DFT results

When ZnMgPtSb in F-43m is calculated with r²SCAN, the V/N is 18.1 Å³ per atom. We ran r²SCAN on Ti2IrN in R-3m (remark: doubtful) and found that its unscreened plasma frequency along c is 3.158 eV. When Al2CuPd in P4/mmm is calculated with r²SCAN, the theoretical density is 6.834 g/cc, the mean nearest-neighbor separation is 2.605 Å, the length of lattice vector a is 4.207 Å, the c is 3.074 Å and the ⟨d⟩ from the Al site to its 12 NNs is 2.728 Å. We ran GGA-PBEsol on Ni8CrV in P4/m (-2.4% biaxial strain in the (001) plane) (remark: without LO-TO splitting) and found that its maximum zone-center phonon frequency (no LO-TO splitting) is 297 1/cm. We ran GGA-PBEsol on Zn3Mg4O7 in I4/mmm (remark: without LO-TO splitting) and found that its maximum zone-center phonon frequency (no LO-TO splitting) is 635 1/cm. We ran PBEsol+DMFT on TiZrZn2N4 in P2/m and found that its calculated energy gap is 1.49 eV. When TaAlPbSrO6 in F-43m is calculated with GGA-PBEsol (remark: doubtful), the hole effective mass (harmonic mean over directions) is 0.945 m₀. When Ga3AgSr2 in Pmm2 is calculated with PET-OMAD-S (machine-learned potential), the formation energy per atom is -0.43 eV/atom.